β-AlGaO3, +6.75% shear strain between [001] and [010] | PET-OMAD-S+D3(BJ) (machine-learned potential) | E_strained − E_unstrained: 8.277 meV/atom | shearing stress: 3.907 GPa
rhombohedral Al2GaInSe6 (No. 146), +2.4% biaxial strain in the (0001) plane, other dimensions held | PET-OMat-S (machine-learned potential) | E_strained − E_unstrained: 12.47 meV/atom | half-trace of the in-plane stress tensor (compression negative): 3.448 GPa
InGa2P3 (Cmc21), +1% uniaxial strain along [100] | PET-OMAD-S (machine-learned potential) | E_strained − E_unstrained: 0.680 meV/atom | axial stress under uniaxial loading (tensile positive): 1.009 GPa
Sn5S3Se7 (Cm), +1.6% biaxial strain in the (010) plane | PET-OMat-S+D3(BJ) (machine-learned potential) | E_strained − E_unstrained: 2.842 meV/atom | half-trace of the in-plane stress tensor (compression negative): 1.126 GPa
R8 Si (R-3), -1% biaxial strain in the (0001) plane | PET-MAD-S 1.6 (machine-learned potential) | E_strained − E_unstrained: 2.414 meV/atom | half-trace of the in-plane stress tensor (compression negative): -2.099 GPa
rhombohedral Al2In2P3As (No. 160), -3.6% biaxial strain in the (0001) plane | GFN1-xTB (tight binding) | E_strained − E_unstrained: 25.96 meV/atom | half-trace of the in-plane stress tensor (compression negative): -5.079 GPa
Ga4AsSb3 (Amm2), -0.5% uniaxial strain along [010] | GGA-PBE | E_strained − E_unstrained: 0.179 meV/atom | axial stress under uniaxial loading (tensile positive): -0.403 GPa
cubic TiSrO3, +0.5% uniaxial strain along [001] | GGA-PBE | E_strained − E_unstrained: 0.218 meV/atom | axial stress under uniaxial loading (tensile positive): 1.299 GPa
GeSi3O8 (C2), +1.2% uniaxial strain along [010] | rigid-ion Morse (force field) | E_strained − E_unstrained: 0.272 meV/atom | axial stress under uniaxial loading (tensile positive): 0.479 GPa
trigonal SnSiGe2 (No. 156), +1.5% uniaxial strain along [1-100] | GFN1-xTB (tight binding) | E_strained − E_unstrained: 1.324 meV/atom | axial stress under uniaxial loading (tensile positive): 1.129 GPa
monoclinic NbFeSe4 (No. 8), -1% biaxial strain in the (100) plane | PBE+rVV10L (remark: doubtful: it includes the strain energy of another functional's geometry) | E_strained − E_unstrained: 6.484 meV/atom
trigonal SnHfS2Se2 (No. 156), -0.75% uniaxial strain along [11-20] | r2SCAN+D3(BJ) | E_strained − E_unstrained: 0.528 meV/atom | axial stress under uniaxial loading (tensile positive): -0.925 GPa
monoclinic Zr7HfN8 (No. 12), -0.75% biaxial strain in the (001) plane | MACE-MPA-0 (machine-learned potential) | E_strained − E_unstrained: 1.718 meV/atom | half-trace of the in-plane stress tensor (compression negative): -3.039 GPa
tetragonal SnSc2La2Si (No. 107), +1% biaxial strain in the (001) plane, other dimensions held | MACE-MPA-0 (machine-learned potential) | E_strained − E_unstrained: 2.083 meV/atom | half-trace of the in-plane stress tensor (compression negative): 1.200 GPa
fluorite-type CoSi2 (No. 225), +1% biaxial strain in the (001) plane | MACE-MPA-0 (machine-learned potential) | E_strained − E_unstrained: 1.370 meV/atom | half-trace of the in-plane stress tensor (compression negative): 1.668 GPa
FeNiHf2O6 (R3), +1.5% biaxial strain in the (0001) plane | GGA-PBEsol (remark: doubtful) | E_strained − E_unstrained: 11.64 meV/atom